SevenNet-l3i5 (machine-learned potential) run on Zn3SeTe2 in Cmc21, orthorhombic, +1.5% isotropic strain within the (001) plane finished: E_strained − E_unstrained = 3.591 meV atom⁻¹, mean in-plane normal stress in the tension-positive convention = 1.362 GPa
PBE run on As4P3Br3, two-dimensional crystal, uniaxial strain of +1.2% parallel to the shortest primitive vector finished: E_strained − E_unstrained = 0.761 meV atom⁻¹, σ2D (uniaxial, tensile positive) = 0.507 N/m